| crystal | system | theory | remark | result |
|---|---|---|---|---|
| silanol-terminated SiO2 (α-cristobalite, (101) face) with 4.9 single ≡Si–OH sites per nm² | C atom (in C13H17Hf; bonded to 3 H and C; one of 2 alike) of the adsorbed product of the step O-H* + Hf(MeCp)2Me(OMe) → O-Hf(MeCp)2Me* + MeOH, adsorption density 0.61 nm⁻² | HSE06 ΔSCF on r2SCAN+rVV10 geometries | not checked against measurements; the product may have lower forms | core-level C 1s binding-energy shift (relative to C bonded to 3 H and C in gaseous Hf(MeCp)2Me(OMe)) -0.30 eV |
| aminated monoclinic HfO2(001) (bridging NH2: 3.8 nm⁻², bridging OH: 3.8 nm⁻²) | C atom (bonded to 3 H and C; C-C 1.50 Å) of intact adsorbed acetylacetone (enol), adsorption density 0.95 nm⁻² | r2SCAN ΔSCF on r2SCAN+rVV10 geometries | not checked against measurements; the surface is metastable, as it has a lower form; at best metastable, as a reacted form is lower | C 1s binding energy shift relative to C bonded to 3 H and C in gas-phase Hacac (1.50 Å from its heavy neighbor) -0.61 eV; initial-state part of the C 1s shift (relative to C bonded to 3 H and C in gaseous Hacac, 1.50 Å from its heavy neighbour) 0.56 eV; final-state (screening) part of the C 1s shift (relative to C bonded to 3 H and C in gaseous Hacac, 1.50 Å from its heavy neighbour) -1.17 eV |